We ran DFT (r2SCAN) on rhombohedral K2ZrTeO6 (R3) and found that its net spin moment is 0.00 Bohr magnetons per atom.